Calculated properties

Compound; Symmetry; Method; Volume per atom [Å3/atom]
RuTcTi2; P4/mmm; r2SCAN; 14.6